DFT results

formula & space group & theory & result \\
\hline
Be$_{3}$(PO$_{4}$)$_{2}$·2H$_{2}$O & C2/c, monoclinic & r²SCAN shifted to the HSE06 gap & onset of direct absorption at 1 per μm 8.83 eV; computed onset above band gap 0.92 eV; onset of direct absorption at 10 per μm 9.49 eV; direct absorption at 589 nm 0.00 per μm; efficiency of an ideal solar cell 0.5 μm thick by direct absorption 0.0 % \\
BaPdZrS$_{3}$ & P2$_{1}$/m, monoclinic & r²SCAN & absorption of a small sphere in water (400 to 700 nm) 6.8 μm²/μm³; absorption of a small sphere in water (700 to 1350 nm) 1.2 μm²/μm³ \\
MnNiPtIn & F$\bar{4}$3m, cubic & r²SCAN & electrons per atom (filled shells, In 5s) 1.2; band centre from the Fermi level (filled shells, In 5s) -6.95 eV; electrons per atom (filled shells, In 5p) 2.6; band centre from the Fermi level (filled shells, In 5p) -3.98 eV \\
Na$_{3}$In$_{3}$RuO$_{8}$ & R$\bar{3}$m, rhombohedral & r²SCAN & quadrupole coupling size (In) 177 MHz; highest NQR line (In) 29.3 MHz; field gradient Vzz (Ru) 18.3 ×10²¹ V/m²; field gradient's asymmetry (Ru) 0.23; quadrupole coupling size (Ru) 204 MHz; highest NQR line (Ru) 60.5 MHz \\
Zr2Ag & Cmcm & r²SCAN & electrons per atom (filled shells, Zr 4d) 3.1; band centre from the Fermi level (filled shells, Zr 4d) -1.45 eV; electrons per atom (filled shells, Ag 4d) 9.7; band centre from the Fermi level (filled shells, Ag 4d) -5.20 eV \\
MoMnCo$_{2}$ & P4/mmm, tetragonal & r²SCAN & plasma frequency 4.46 eV; rms Fermi velocity 3.64 ×10⁵ m/s; resistivity times mean free path 10.5 ×10⁻¹⁶ Ω m²; lowest plasma frequency 4.23 eV; highest plasma frequency 4.88 eV; resistivity times mean free path along best axis 8.45 ×10⁻¹⁶ Ω m² \\
Li$_{3}$PaI$_{2}$Cl$_{6}$ & C2/m, monoclinic & r²SCAN with spin–orbit coupling & valence spin splitting 0.00 meV; valence spin splitting coefficient α 0.00 eV Å; conduction spin splitting 0.00 meV; conduction spin splitting coefficient α 0.00 eV Å \\
Sr$_{2}$Ge$_{3}$ & Cmcm, orthorhombic & r²SCAN & resistivity times mean free path along worst axis 56.3 ×10⁻¹⁶ Ω m² \\
C30H26F8N4O2 & P-1 & r²SCAN+rVV10 shifted to the HSE06 gap & refractive index at long wavelengths 1.77; electronic permittivity 3.14; refractive index at 589 nm 1.83; birefringence at long wavelengths 0.396; birefringence at 589 nm 0.471; Abbe number 17 \\
Mo$_{2}$(PO$_{4}$)$_{3}$ & P$\bar{1}$, triclinic & r²SCAN+U & elastic constant (C45) -8.6 GPa; elastic constant (C46) 6.7 GPa; elastic constant (C56) -15.1 GPa \\
Fe2SbCl8 & C2/m & r²SCAN+U+rVV10 & energy above hull 129 meV/atom; density 2.92 g/cm³; formation energy with spin-orbit coupling -0.951 eV/atom \\
SrZn3Al2 & P6/mmm & r²SCAN & width of hyperbolic range 0.00 eV; mean interband ε2 from 800 to 2500 nm 45 \\